Computed values

TiAuGaAl (Pmmm); r2SCAN; spectral reflectance R(λ) at 450 nm 46 %; spectral reflectance R(λ) at 550 nm 47 %; spectral reflectance R(λ) at 633 nm 50 %; spectral reflectance R(λ) at 650 nm 51 %
Sr3Th2NpN6 (C2/m); r2SCAN; electron effective mass 0.39 m_e